Simulation summary

An N atom (in C8H25HfN4; bonded to 2 C and Hf; one of 2 alike) of reacted Hf(NMe2)4 (turned into C8H25HfN4 (with H from the slab, on O and Ti)) on hydroxylated anatase TiO₂(001) at a terminal OH coverage of 4.7 nm⁻² (at a coverage of 0.78/nm²) was studied in HSE06 ΔSCF on r²SCAN+rVV10 geometries (remark: not checked against measurements; the real surface's full reconstruction is left out; other products may be lower), where its N 1s XPS chemical shift vs. N bonded to 2 C and one Hf in gaseous tetrakis(dimethylamido)hafnium equals 0.01 eV.

Within r²SCAN ΔSCF on HSE06 geometries, an N atom (bonded to 1 H at 1.01 Å and 3 Ga at 1.95 to 1.98 Å; 1.1 Å into the GaN from the interface at the N face (000-1) of GaN) in a stack of HfO₂/GaN(0001) interface (remark: atoms' shifts narrowly missed their lab check; one small model of the interface) is found to have a ΔEB(N 1s) referenced to the average line position inside the GaN of 0.76 eV.